According to HSE06 hybrid DFT, orthorhombic SnGeO₄ (Pmmm, orthorhombic) (+3% uniaxial strain along [100]) has a longest distance from Sn to its first shell of neighbours of 2.057 Å and a mean transverse strain of -1.062 %.
According to WC, TiRhAl2 (P4/mmm) (on the lattice of TiAgAl2) has a calculated band gap of 0.0 eV.
At the r2SCAN+D3(BJ) level, tetragonal AlScCuAgS₄ (I4̄, tetragonal) shows a calculated band gap of 1.8 eV.
According to HISS+SOC, TiMo3Si2C6 (P3m1) (-0.75% uniaxial strain along [0001]) has a density of states within about 0.4 eV of the Fermi level of 0.278 states/eV per atom, an energy relative to the unstrained cell of 0.714 meV/atom and a uniaxial stress, positive in tension of -2.729 GPa.
According to optB88-vdW, orthorhombic Ga₂InRu₆Nb₃ (Immm, orthorhombic) has a density of states within about 0.4 eV of the Fermi level of 0.182 states/eV per atom.
According to HSE06 hybrid DFT, Be2SnGeAs4 (I-4) has a lowest optical phonon at the zone centre (negative if imaginary) of 93.30 cm⁻¹.
According to HSE06 hybrid DFT, Sn3Si7 (I-4m2) has a shear modulus (Hill average) of 46.64 GPa, a Young's modulus (Hill average) of 116.2 GPa, an elastic constant C11 of 140.3 GPa, an elastic constant C12 of 37.52 GPa, an elastic constant C13 of 50.54 GPa and an elastic constant C33 of 127.6 GPa.
At the PET-MAD-S 1.6 (machine-learned potential) level, cubic Al₄NbZr (F4̄3m, cubic) shows a shear modulus (Hill average) of 101.5 GPa, a Young's modulus (Hill average) of 239.9 GPa, an elastic constant C11 of 265.1 GPa, an elastic constant C12 of 56.46 GPa, an elastic constant C44 of 99.59 GPa and a Poisson's ratio (Hill average) of 0.183.